1. Ba₂Ag₂Zn₃ in C2/m: DFT-r2SCAN hyperbolic bandwidth 0.00 eV, average interband ε₂ between 800 and 2500 nm 36
2. Ca3EuZr4O12 in Pm: r2SCAN shifted to the HSE06 gap calculated excess of the optical onset over the energy gap 0.16 eV, E_onset (direct absorption, α = 10/μm) 6.24 eV, direct absorption coefficient at 589 nm 3.9 per μm, ideal PCE at 0.5 μm absorber thickness (direct transitions only) 20.3 %
3. C₁₄H₁₅N₅O₄ in P1̄: r2SCAN+rVV10 shifted to the HSE06 gap refractive index at 589 nm for light polarized at 36° to a 1.65, principal refractive index at 589 nm approximately along b* 1.82, refractive index at 589 nm at 38° to the c axis 2.30
4. Ca₃ScZr₂As₆ in C2/m: DFT-r2SCAN reflectance dip wavelength 450 nm, reflectance R(λ_dip) 27 %
5. Cs₂NaVO₄ in P2₁/m: DFT-HSE06 calculated energy gap 5.6 eV
6. ScAl3C3 in P63/mmc: r2SCAN shifted to the HSE06 gap long-wavelength index of refraction 2.98, optical dielectric constant 8.90, real refractive index (589 nm) 3.41, long-wavelength Δn 0.163, optical birefringence at 589 nm 0.149, E_onset (direct absorption, α = 1/μm) 2.31 eV
7. Na₃Cr₂PaS₆ in C2/m: DFT-r2SCAN local magnetic moment on Cr 3.35 Bohr magnetons, local magnetic moment on Pa 0.61 Bohr magnetons
8. HoAlF6 in Fm-3m: DFT-r2SCAN ΔH_f -4.2 eV/atom
9. Ag₂TeO₄ in C2/c: DFT-r2SCAN ΔE_hull 0.0 meV atom⁻¹, cohesion energy 3.45 eV/atom, theoretical density 7.08 g cm⁻³, DFT+SOC formation energy -0.667 eV/atom
10. C₁₂H₈Ag₃N₃O₇ in P1̄: DFT-HSE06 calculated smallest direct band-gap energy E_g,dir 3.21 eV, calculated band gap including spin-orbit coupling 3.15 eV
11. CuAgGa₂ in R3m: DFT-r2SCAN Cu 3d orbital occupancy per atom 9.7, band center ε_3d − E_F of occupied Cu states -3.51 eV, Ag 4d orbital occupancy per atom 9.8, band center ε_4d − E_F of occupied Ag states -5.45 eV, Ga 4s orbital occupancy per atom 1.3, band center ε_4s − E_F of occupied Ga states -6.31 eV
12. Mg₂Si₅N₈ in Cc: DFT-r2SCAN hole effective mass along the b axis 1.7 m_0, hole effective mass at 34 degrees from the direction perpendicular to the bc plane 2.2 m_0, m_h at 34° to [001] 12 m_0